- Ca2GdO3 in P-3m1, No. 164, Ni_i center: DFT (r2SCAN) change of the cell's net moment with one Ni atom added 1.88 μB